RhBiSb (P2$_{1}$/c, #14) / DFT (r2SCAN) / plasmonic figure of merit −ε′/ε″ at 1550 nm 0.00 / R at 1550 nm 57 % / reflectance difference between polarizations at 1550 nm 6 points